{"compound": "MgNi₂Si₂", "space_group": "No. 139", "system": "(100) face, thickness t = 9.5 Å", "method": "HSE06 hybrid DFT", "calculated energy gap [eV]": 0.00}